{"compound": "tetragonal CaLaPd5As2", "space_group": "No. 123", "system": "neutral Pd_i, 36-atom supercell, elemental reference states", "method": "r2SCAN+SOC", "remark": "doubtful: it includes the strain energy of another functional's geometry", "defect formation energy [eV]": 1.55}
{"compound": "monoclinic Ta3W2Mo", "space_group": "No. 10", "system": "(100) facet, 5.6 Å thick film", "method": "r2SCAN+SOC", "remark": "doubtful: it includes the strain energy of another functional's geometry", "surface energy γ [J/m2]": 3.43}
{"compound": "rhombohedral Mg2Au4CuSn", "space_group": "No. 166", "method": "HSE12s", "near-Fermi-level density of states (DOS, window half-width ≈ 0.4 eV) [states/eV per atom]": 0.239}
{"compound": "orthorhombic ZrTaC2", "space_group": "No. 59", "system": "(010) facet, 4.6 Å thick film", "method": "r2SCAN+rVV10", "WF [eV]": 3.06}
{"compound": "monoclinic Ag2MnAlS4", "space_group": "No. 5", "method": "r2SCAN", "mean atomic volume [Å^3/atom]": 21.5}
{"compound": "monoclinic Cu2HfS3", "space_group": "No. 12", "system": "(110) facet, 10.8 Å thick film", "method": "PET-MAD-S 1.6+D3(BJ) (machine-learned potential)", "surface energy γ [J/m2]": 0.87}
{"compound": "tetragonal In5P4As", "space_group": "No. 82", "method": "r2SCAN", "mean atomic volume [Å^3/atom]": 26.3}
{"compound": "RuCu4Al10", "space_group": "I4/mmm", "system": "neutral Al vacancy (site 2 of 3), 30-atom cell, from the pure elements", "method": "BEEF-vdW", "remark": "doubtful: it includes the strain energy of another functional's geometry", "defect formation energy [eV]": 1.72}
{"compound": "Fe2Ir5Rh5", "space_group": "P-1", "system": "neutral Ir vacancy (next to 3 Fe, 3 Ir and 6 Rh), 36-atom cell, from the pure elements", "method": "PBEsol", "remark": "not the ground state", "defect formation energy [eV]": 2.01}
{"compound": "tetragonal TaFe2Pt", "space_group": "No. 119", "method": "EAM (force field)", "elastic stiffness c44 [GPa]": 92.92, "Poisson's ratio ν_H in the Hill approximation": 0.398}
{"compound": "TiMnGaC", "space_group": "P-6m2", "system": "B substituting for C, 1 in 8", "method": "r2SCAN", "near-Fermi-level density of states (DOS, window half-width ≈ 0.4 eV) [states/eV per atom]": 0.541, "spin polarisation in the vicinity of the Fermi level [%]": 6.69, "net μ_spin per cell [μB]": 16.75, "maximum local spin moment [μB]": 2.358}
{"compound": "triclinic Cs2PbO2", "space_group": "No. 2", "method": "HSE06", "lattice parameter along the a axis [angstrom]": 7.883, "lattice parameter b [angstrom]": 8.221, "c lattice constant [angstrom]": 11.01}
{"compound": "TlInTiF6", "space_group": "Cm", "system": "(010) surface, 9.1 Å film", "method": "r2SCAN+rVV10+SOC", "remark": "doubtful: it includes the strain energy of another functional's geometry", "surface energy γ [J/m2]": 0.23}
{"compound": "rhombohedral Sr4HgPb2", "space_group": "No. 166", "system": "(10-11) facet, 9.6 Å thick film", "method": "rev-vdW-DF2", "WF [eV]": 2.90}
{"compound": "monoclinic RuCo2Ni3Al6", "space_group": "No. 10", "method": "r2SCAN", "net spin moment [μB per atom]": 0.09}
{"compound": "monoclinic Hf3Si3N8", "space_group": "No. 5", "system": "neutral v_Si (site 2 of 2), 28-atom supercell, elemental reference states", "method": "PBEsol", "remark": "doubtful: the cell isn't fully relaxed", "defect formation energy [eV]": 8.15}
{"compound": "triclinic Sc15Mo3N16F2", "space_group": "No. 1", "system": "far configuration", "method": "r2SCAN+SOC", "near-Fermi-level density of states (DOS, window half-width ≈ 0.4 eV) [states/eV per atom]": 0.304}
{"compound": "Ga7AlTe4Se4", "space_group": "P3m1", "system": "Pb substituting for Ga (site 5 of 7), 1 in 21", "method": "MS1", "remark": "doubtful: it includes the strain energy of another functional's geometry", "substitutional energy [eV]": 1.59}
{"compound": "orthorhombic Li6TaBiO8", "space_group": "No. 42", "method": "r2SCAN", "ΔH_mix relative to Li3BiO4 (I-43m) and Li3TaO4 (I-43m) [meV/atom]": 0.617}
{"compound": "Ca2PdCuP2", "space_group": "P-6m2", "system": "neutral Ca vacancy, 24-atom cell", "method": "PBEsol", "near-Fermi-level density of states (DOS, window half-width ≈ 0.4 eV) [states/eV per atom]": 0.453}
{"compound": "hexagonal YPdZn", "space_group": "No. 189", "method": "r2SCAN", "calculated band-gap energy [eV]": 0.00}
{"compound": "IrCuAl2", "space_group": "Cmme", "system": "neutral Al vacancy (14-fold site), 32-atom cell", "method": "r2SCAN", "near-Fermi-level density of states (DOS, window half-width ≈ 0.4 eV) [states/eV per atom]": 0.214}
{"compound": "rhombohedral Ge6SnSe8", "space_group": "No. 148", "system": "free-standing 2D crystal, thickness 1 layer", "method": "rVV10", "energy of cleavage [J/m2]": 0.38}
{"compound": "hexagonal BaPd2Cu3", "space_group": "No. 191", "system": "neutral Ba_i, 36 atoms per supercell", "method": "r2SCAN", "maximum host-atom displacement [angstrom]": 1.019}